Computed values

HfTiN2 in P-6m2, no. 187, (11-20) surface, slab thickness = 9.1 Å | GGA-PBEsol | density of states within about 0.2 eV of the Fermi energy 0.589 states/eV per atom
NbSSe in P-3m1, no. 164, two-dimensional crystal, layer count 3 | LDA | density of states within about 0.2 eV of the Fermi energy 0.886 states/eV per atom
AuNiSn in I4/mmm | GGA-PBEsol | density of states within about 0.2 eV of the Fermi energy 0.658 states/eV per atom
B2 NiAl in Pm-3m, (110) surface, 10.1 Å film | LDA | density of states within about 0.2 eV of the Fermi energy 0.493 states/eV per atom
Pd2In3 in P-3m1, no. 164, (10-10) surface, slab thickness = 12.0 Å | GGA-PBE | density of states within about 0.2 eV of the Fermi energy 0.396 states/eV per atom
TaAsP in C2/m, no. 12, (010) surface, slab thickness = 5.0 Å | GGA-PBEsol | density of states within about 0.2 eV of the Fermi energy 0.689 states/eV per atom
HfTiSi2 in P2_1/m, no. 11, (010) surface, slab thickness = 7.4 Å | GGA-PBEsol | density of states within about 0.2 eV of the Fermi energy 0.583 states/eV per atom
ZrTiGe2 in Amm2, no. 38, (010) surface, slab thickness = 5.8 Å | GGA-PBE | density of states within about 0.2 eV of the Fermi energy 0.880 states/eV per atom
Hf4C3N in R-3m, no. 166, (11-20) surface, slab thickness = 6.6 Å | GGA-PBEsol | density of states within about 0.2 eV of the Fermi energy 0.329 states/eV per atom
WP in P-6m2, no. 187 | LDA | density of states within about 0.2 eV of the Fermi energy 0.382 states/eV per atom | average v_F 6.823 10⁵ m/s
Ag2CuSn in Pmmn, no. 59, (100) surface, slab thickness = 9.4 Å | GGA-PBEsol | density of states within about 0.2 eV of the Fermi energy 0.299 states/eV per atom
TaNbN2 in Imm2, no. 44, (100) surface, slab thickness = 7.3 Å | GGA-PBE | density of states within about 0.2 eV of the Fermi energy 0.518 states/eV per atom